Computed values

formula & case & functional & remark & AbC AbC-stacked interlayer binding energy [meV/Å²] & sliding activation energy out of AbC AbC stacking [meV per unit cell] & area-normalised sliding barrier from the AbC AbC stacking [meV/Å²] & sliding energy barrier from AbC BcA stacking [meV per unit cell] & peak interlayer shear stress out of AbC AbC stacking [MPa] \\
\hline
SnSSe(S-Sn-Se)/SnS2 on sliding AbC AbC → AbC BcA, SnSSe on top and its atoms listed from the bottom & sites labeled bottom to top, uppercase for anions and lowercase for cations, strained to the same lattice parameter & r2SCAN+rVV10 & not checked against measurements & 15.61 & 21.55 & 1.823 & 11.64 & 396 \\